vdW-DF-C09 run on CdIrAlSn (Cmc21) (remark: doubtful: it includes the strain energy of another functional's geometry) finished: energy of mixing from CdIrSn2 and CdIrAl2 in the Cmcm structure = -5.346 meV/atom
HSE06 run on (010)-oriented Pb2CdSe2Te surface (Immm), film 9.1 angstroms in thickness (remark: doubtful: this k-mesh is coarse for a metal) finished: ionization potential = 4.6 eV
r²SCAN run on (010)-oriented Hf2NbVN4 surface (Cm), film 6.2 angstroms in thickness finished: density of states within about 0.2 eV of the Fermi level = 0.380 states/eV per atom
LDA run on Ir6CoGa5 (Immm) finished: net moment = 0.2 μB per atom
HSE06 run on NiAu2Sn4 (C2/m), (110) surface, 7.7 Å film finished: work function = 4.3 eV
HSE06 run on VMo2 (I4/mmm), (001) surface, 18.4 Å film finished: work function = 3.9 eV
GGA-PBEsol run on Al2NP (Pmn21), neutral N vacancy, 32-atom cell, from the pure elements finished: defect formation energy = 4.0 eV
HSE06 run on AgP3O8 (C2/m), Cd substituting for Ag, 1 in 4 finished: lattice constant a = 7.689 Å, lattice constant b = 4.834 Å, lattice constant c = 8.266 Å, mean distance from the doped site to its 2 nearest neighbours = 2.320 Å, change in volume per atom = 0.278 %
r²SCAN run on BaMgAu2Zn, film, in (100) orientation,, thickness ≈ 9 Å, Ag substituted for the outermost Au finished: work function = 3.3 eV
HSE06 run on (010)-oriented Ag2SiTe3 surface (P21/c), film 10.9 angstroms in thickness finished: ionization potential = 5.4 eV
LDA run on (11-20)-oriented ordered In0.4Al0.6P0.8Sb0.2 surface (R3m), film 6.1 angstroms in thickness finished: electron affinity = 4.9 eV
HSE06 run on CsAlTe3 (P21/c) finished: calculated widest gap near the Fermi level = 2.010 eV, calculated gap between filled and empty levels = 2.010 eV